Simulation summary

Crystal & Symmetry & System & Method & Remark & Result \\
\hline
In4AlP4Sb & Cm & neutral In vacancy (site 2 of 4), 30-atom cell & HSE06 & doubtful & net spin moment of the cell 1 μB \\
K2NiF4-type dicalcium silicate & - & potassium atom occupying a calcium lattice site, 1 out of 10 & MS0 & doubtful: the moment doesn't fit the electron count, so bands are partly filled on this k-mesh & net spin moment of the cell 0.704 μB; largest spin moment on one atom 0.057 μB \\
SnBiSbTe$_{4}$ & - & neutral antisite tellurium on the antimony sublattice in a sheet, calculated in a cell of 28 atoms & r²SCAN & doubtful & net spin moment of the cell 1 μB; largest spin moment on one atom 0.321 μB \\
Ca4Al5NiO13 & P1 & close pair & r²SCAN & - & net spin moment of the cell 6 μB; largest spin moment on one atom 1.966 μB; interaction energy of the pair (negative for attraction) -0.097 eV \\
TlBi$_{2}$Cl$_{7}$ & P$\bar{1}$, No. 2 & neutral missing chlorine atom (site 5 of 7), calculated in a cell of 40 atoms & LDA & - & net spin moment of the cell 1 μB; largest spin moment on one atom 0.527 μB \\
KNaOsCl$_{6}$ & P312, No. 149 & silver atom occupying a sodium lattice site, 1 out of 6 & PBEsol & - & net spin moment of the cell 12 μB; largest spin moment on one atom 1.211 μB \\
Ca$_{2}$VO$_{3}$ & C2/m, No. 12 & neutral missing calcium atom, calculated in a cell of 48 atoms & optB88-vdW & doubtful & net spin moment of the cell 0.180 μB; largest spin moment on one atom 2.312 μB \\
ZrVO$_{4}$F & C2/m, No. 12 & neutral missing fluorine atom, calculated in a cell of 28 atoms & PBEsol & - & net spin moment of the cell 0.985 μB; largest spin moment on one atom 0.230 μB \\
Rb$_{2}$GeClBr$_{3}$ & Immm, No. 71 & neutral missing chlorine atom, calculated in a cell of 35 atoms & vdW-DF2 & doubtful & net spin moment of the cell 0.332 μB; largest spin moment on one atom 0.101 μB \\
Rb$_{2}$HfClBr$_{5}$ & I4mm, No. 107 & sulfur atom occupying a bromine lattice site (5-fold site), 1 out of 20 & PBEsol & - & net spin moment of the cell 1 μB; largest spin moment on one atom 0.496 μB \\
YH2Cl & P6/mmm & neutral Cl vacancy, 32-atom cell & r²SCAN & doubtful & net spin moment of the cell 0.005 μB; largest spin moment on one atom 0.000 μB \\
RaCd$_{2}$P$_{2}$ & I4/mmm, No. 139 & neutral missing phosphorus atom, calculated in a cell of 25 atoms & r²SCAN & doubtful: the moment doesn't fit the electron count, so bands are partly filled on this k-mesh & net spin moment of the cell 0.852 μB; largest spin moment on one atom 0.031 μB \\
Fe$_{7}$InN$_{2}$ & Fm$\bar{3}$m, No. 225 & silicon atom occupying an indium lattice site, 1 out of 4 & PBEsol & doubtful & net spin moment of the cell 43.58 μB \\
Bi$_{2}$Ge$_{3}$O$_{9}$ & P6$_{3}$/m, No. 176 & tungsten atom occupying a bismuth lattice site, 1 out of 4 & mTASK & - & net spin moment of the cell 3 μB; largest spin moment on one atom 2.420 μB \\
CrCuAl$_{2}$ & P4/mmm, No. 123 & manganese atom occupying a chromium lattice site, 1 out of 8 & HSE06 & doubtful & net spin moment of the cell 26.47 μB \\
ScO2 & C2/m & As substituting for O (next to 4 Sc), 1 in 16 & r²SCAN & - & net spin moment of the cell 1 μB; largest spin moment on one atom 0.173 μB \\
Cd$_{4}$MnSe$_{4}$Te & I$\bar{4}$, No. 82 & neutral antisite tellurium on the selenium sublattice, calculated in a cell of 30 atoms & vdW-DF2 & - & net spin moment of the cell 15 μB; largest spin moment on one atom 4.205 μB \\
MgZnSnO$_{4}$ & Cm, No. 8 & neutral missing tin atom (4-fold site), calculated in a cell of 28 atoms & PBEsol & - & net spin moment of the cell 4 μB; largest spin moment on one atom 0.593 μB \\
GdTaO4 & P2/c & Si substituting for O (4-fold site), 1 in 16 & r²SCAN & - & net spin moment of the cell 28 μB; largest spin moment on one atom 6.753 μB \\
BeZnS$_{2}$ & Pna2$_{1}$, No. 33 & antimony atom occupying a zinc lattice site, 1 out of 8 & PBEsol & - & net spin moment of the cell 1 μB; largest spin moment on one atom 0.296 μB \\
LiMnAsO$_{5}$ & P$\bar{1}$, No. 2 & neutral missing lithium atom, calculated in a cell of 32 atoms & HSE06 & doubtful: a reported test of magnetic order or of stability may not show what is said of it & net spin moment of the cell 1 μB \\
VZn$_{7}$ & Fm$\bar{3}$m, No. 225 & neutral missing zinc atom (next to 2 V and 10 Zn), calculated in a cell of 32 atoms & r²SCAN & doubtful: two programs disagree under PBEsol & net spin moment of the cell 2.462 μB; largest spin moment on one atom 1.540 μB \\
lacunar spinel V$_{4}$GaSe$_{8}$ & F$\bar{4}$3m, No. 216 & iron atom occupying a vanadium lattice site, x_Fe = 6.25% & HSEsol & - & net spin moment of the cell 21 μB; largest spin moment on one atom 1.764 μB \\
InCrS$_{3}$ & - & neutral missing indium atom in a sheet, calculated in a cell of 20 atoms & r2SCAN+rVV10 & doubtful & net spin moment of the cell 9 μB; largest spin moment on one atom 2.888 μB \\
ordered AlP$_{0.125}$As$_{0.625}$Sb$_{0.25}$ & Cm, No. 8 & neutral missing antimony atom (site 1 of 2), calculated in a cell of 48 atoms & r2SCAN+D3(BJ) & - & net spin moment of the cell 1 μB; largest spin moment on one atom 0.142 μB \\
α-SrSiO3 & C2/c & Nb substituting for Si (site 2 of 2), 1 in 6 & r²SCAN & - & net spin moment of the cell 1 μB \\
Cs2SnCl3Br & I4mm & Ga substituting for Sn, 1 in 5 & r2SCAN+D3(BJ) & - & net spin moment of the cell 0.956 μB; largest spin moment on one atom 0.311 μB \\
Ba2LaRuO6 & R-3 & Sc substituting for Ba, 1 in 6 & PBEsol & not the ground state & net spin moment of the cell 8 μB; largest spin moment on one atom 1.517 μB \\
ZrVO$_{4}$ & P2/c, No. 13 & neutral missing zirconium atom, calculated in a cell of 24 atoms & r2SCAN+rVV10 & - & net spin moment of the cell 0.000 μB; largest spin moment on one atom 0.000 μB \\
zinc-blende silicon carbide & - & cadmium atom occupying a silicon lattice site, 1 out of 27 & r2SCAN+D3(BJ)-ATM & - & net spin moment of the cell 2 μB; largest spin moment on one atom 0.198 μB \\
Y$_{2}$MnSe$_{4}$ & I4$_{1}$/amd, No. 141 & indium atom occupying a manganese lattice site, 1 out of 4 & r²SCAN & doubtful: the moment doesn't fit the electron count, so bands are partly filled on this k-mesh & net spin moment of the cell 14.89 μB; largest spin moment on one atom 4.511 μB \\
potassium tantalate (KTaO$_{3}$) & C2/m, No. 12 & neutral missing oxygen atom (site 2 of 3), calculated in a cell of 30 atoms & r2SCAN+rVV10 & - & net spin moment of the cell 2 μB \\